Computed values

Crystal  Case  Theory  Remark  Initial-state Ga 1s binding-energy shift (relative to its element's mean in the defect-free film) [eV]  Initial-state Ga 1s binding-energy shift (relative to the same atom without the defect) [eV]
amorphous InGaZnO4 (cooled at 270 K/ps)  Ga atom (bonded to 4 O; 3.08 Å from the defect) at interstitial H (charge -1; as H on metal; nearest metals Ga at 1.7 Å, Zn at 1.8 Å, Zn at 2.6 Å, In at 3.0 Å and Ga at 3.1 Å)  r²SCAN  not checked against measurements; a learned potential made the glass; usually not the lowest form at this charge; without the cell's charged background, about 0.2 eV higher per unit of positive charge; with the core hole its sign may differ  -0.10  0.04